First-principles data

Ni₂PAsS₂ (P2₁, #4) was studied in DFT-PBE, where its As–neighbour distance averaged over the 4 closest atoms equals 2.369 Å.
Within DFT-PBE, Al3As2P (Cmc21) is found to have an As–neighbour distance averaged over the 4 closest atoms of 2.476 Å.
Ga₂Al₂AsP₃ (Fmm2, #42) was studied in DFT-PBE, where its As–neighbour distance averaged over the 4 closest atoms equals 2.463 Å.
Within DFT-PBE, Ga₂Al₂As₃P (Fmm2, #42) is found to have an As–neighbour distance averaged over the 4 closest atoms of 2.478 Å.
Within DFT-r2SCAN, In3Al3As5P (Cm) is found to have an As–neighbour distance averaged over the 4 closest atoms of 2.552 Å and a P–neighbour distance averaged over the 4 closest atoms of 2.462 Å.
In2Ga2AlAs5 (Cm) was studied in DFT-PBE, where its As–neighbour distance averaged over the 4 closest atoms equals 2.565 Å.
CsCrAsPTe₇ (P1, #1) was studied in DFT-PBE, where its As–neighbour distance averaged over the 4 closest atoms equals 2.715 Å.
In₃Ga₃AsPSb₄ (Cm, #8) was studied in DFT-PBE, where its As–neighbour distance averaged over the 4 closest atoms equals 2.612 Å and its P–neighbour distance averaged over the 4 closest atoms equals 2.531 Å.
InGa₃SbAs₃ (Amm2, #38) was studied in DFT-PBE, where its As–neighbour distance averaged over the 4 closest atoms equals 2.571 Å.
Within DFT-r2SCAN, InGaAlSb₂As (Pm, #6) is found to have an As–neighbour distance averaged over the 4 closest atoms of 2.566 Å and a Sb–neighbour distance averaged over the 4 closest atoms of 2.706 Å.
Within DFT-PBE, Be₂Ge₂AsP₃ (Pm, #6) is found to have an As–neighbour distance averaged over the 4 closest atoms of 2.419 Å and a P–neighbour distance averaged over the 4 closest atoms of 2.272 Å.
Within DFT-PBE, In₅GaPAs₅ (Cm, #8) is found to have an As–neighbour distance averaged over the 4 closest atoms of 2.647 Å.